Computed values

hafnium tantalum carbide HfTaC$_{2}$ (space group No. 166) / DFT (PBE) (remark: doubtful: it includes the strain energy of another functional's geometry) / formation energy -0.85 eV per atom
rock-salt CaO (space group Fm-3m) / MACE-MPA-0 (machine-learned potential) / shear modulus (Hill average) 75.61 GPa / Young's modulus (Hill average) 183.4 GPa / elastic constant C11 202.1 GPa / elastic constant C12 58.78 GPa / elastic constant C44 78.37 GPa / Poisson's ratio (Hill average) 0.213; vs experimental value: shear modulus 76.1 GPa (polycrystal, 298 K), Young's modulus 200 GPa (ceramic), C11 224 GPa (lime, single crystal, 298 K), C12 60 GPa (lime, single crystal, 298 K), C44 81 GPa (NaCl type, single crystal, 298 K), Poisson's ratio 0.21 (lime)
gallium aluminum arsenide GaAlAs$_{2}$ (space group No. 156) / DFT (PBEsol) / formation energy -0.37 eV per atom
Ag4PdCuSn2 (space group Pm), +1.5% biaxial strain in the (001) plane / PET-OMat-S (machine-learned potential) / volume 18.2 Å³ per atom
Zn$_{5}$S$_{2}$Se$_{2}$Te (space group No. 119) / WC (remark: doubtful: it includes the strain energy of another functional's geometry) / formation energy -0.64 eV per atom
bismuth nickel oxide BiNiO$_{3}$ (space group No. 161) / DFT (PBE) / lattice constant a 5.507 Å / lattice constant c 13.41 Å / density 8.930 g/cm³ / mean distance to the nearest neighbour 2.048 Å
AlB2-type ZrB2 (space group P6/mmm), -1.2% biaxial strain in the (0001) plane / AM05 / calculated band gap 0.00 eV
CdHgZnTe3 (space group Imm2) / DFT (PBEsol) / shear modulus (Hill average) 16.45 GPa / Young's modulus (Hill average) 43.92 GPa / Poisson's ratio (Hill average) 0.335 / longitudinal speed of sound in a polycrystal 3.181 km/s / transverse speed of sound in a polycrystal 1.585 km/s